DFT results

PdSe2, (11-20) slab, ~8 Å thick, outermost Pd replaced by Pt by HISS → work function φ 5.3 eV